Computed values

When In2AlAs3 [I-4m2] is calculated with HSEsol, the ε(0) is 12.5.
We ran HSEsol on famatinite Ga0.75Al0.25As and found that its ε(0) is 11.9.
When zirconium(IV) molybdate [C2/m] is calculated with r2SCAN+rVV10 (remark: relaxed again to a c axis 8% shorter than its try's), the ε(0) is 17.1.
When BaZnSiS4 [Ama2] is calculated with r2SCAN+rVV10, the ε(0) is 8.1.
We ran PBE0 on NaScTi2O6 [R-3] and found that its ε(0) is 19.7.
We ran HSEsol on LaAlN2 [P2_1/c] and found that its ε(0) is 34.4.
We ran r²SCAN on LiBe2GaO4 [I-42m] and found that its ε(0) is 7.3.
When Ba4NiO5 [P4/nmm] is calculated with r2SCAN, with HSE06's ε∞, the ε(0) is 37.4.
We ran HSE on strontium metatantalate [P-31m] and found that its ε(0) is 16.3. In experiments on SrTa2O6 (phase not stated), the static permittivity is 110.
We ran r2SCANh on KHI2 [Pnnm] and found that its ε(0) is 10.3.
When MnV5O12 [Pm] is calculated with r2SCAN+U, with HSE06's ε∞, the ε(0) is 138.9.
We ran r²SCAN on Cs4Mg3Br4Cl6 [Cmce] and found that its ε(0) is 7.0.
We ran HSE on SbBO3 [Pc] and found that its ε(0) is 11.0.
We ran r2SCAN+U, with HSE06's ε∞ on NbMoO4 [I4_1md] and found that its ε(0) is 53.5.
We ran r2SCAN+U, with HSE06's ε∞ on BaCo(SO4)2 [C2/m] and found that its ε(0) is 8.8.
When ZrTi3O8 [P2/c] is calculated with HSE, the ε(0) is 31.7.